Calculated properties

r2SCAN predicts that Li2U3O7(PO4)2 (I41/amd, #141) has a VB1–VB2 splitting of 0.00 eV.
r2SCAN gives Ba7Cl2F12 (P-6) a VB1–VB2 splitting of 0.00 eV.
r2SCAN predicts that CsAtF2 (R-3m, #166) has a VB1–VB2 splitting of 0.00 eV.
r2SCAN gives rubidium cyanate (Ima2, #46) a VB1–VB2 splitting of 0.07 eV.